Calculated properties

r²SCAN run on Co₂GaGe (space group Fm3̄m) finished: incompressibility = 182 GPa
r2SCAN+rVV10 run on B3ON2F (space group Cc) finished: incompressibility = 50 GPa
r²SCAN run on tantalum monoxide (space group Pm3̄m) finished: incompressibility = 283 GPa
r²SCAN run on ordered Ga₁.₅Al₀.₅O₃ (space group P2₁/m) finished: incompressibility = 188 GPa
r2SCAN+rVV10 run on Ca₂In₂As₂Te (space group P6₃/mmc) finished: incompressibility = 51 GPa
r²SCAN run on K₂NiO₂ (space group I4/mmm) finished: incompressibility = 34 GPa
r²SCAN run on NaCa₂CoN₃ (space group Cmcm) finished: incompressibility = 79 GPa
r2SCAN+rVV10 run on Cs₂AuN₃ (space group P4/mbm) finished: incompressibility = 18 GPa